Crystal & Space group & Functional & Result \\
\hline
Ni2AuSn & Cmcm & vdW-DF-C09 & density of states within about 0.2 eV of the Fermi level 0.540 states/eV per atom \\
TiSi (titanium monosilicide) & Cmmm & DFT (PBE) & volume 14.6 Å³ per atom \\